Calculated properties

formula  space group  case  method  work function [eV]
PdAg2  I4/mmm, tetragonal  (001)-oriented surface  r2SCAN+rVV10  4.4
Hf2Al  P6_3/mmc, hexagonal  (10-12)-oriented surface  r2SCAN  4.0
NdScGe  I4/mmm, tetragonal  (001)-oriented surface  r2SCAN  2.4
SrPd2As2  I4/mmm, tetragonal  (103)-oriented surface  r2SCAN  3.8